According to PBEsol, a (10-10) thin film of Bi2LaLi3 (t ≈ 12 Å, outermost Li atoms replaced with Ag) has a mean distance to the nearest neighbour of 2.846 Å, a height between the outermost atoms of 11.01 Å and a distance from a replaced site to the nearest atom of the rest of the film of 2.702 Å.

According to PBE, a (11-20)-oriented AsGa3NP surface (space group P3m1, #156) (t_film = 5.6 Å) has a mean distance to the nearest neighbour of 2.169 Å, a distance between the film's outermost nuclei of 4.644 Å and a shortest distance between two atoms of 1.888 Å.